We ran r²SCAN+U on Rb3La3PuO8 (R-3m) and found that its sizes of spin moments (with spin-orbit coupling, Pu) is 3.39 μB and its net spin moment (with spin-orbit coupling) is 3.85 μB per formula unit.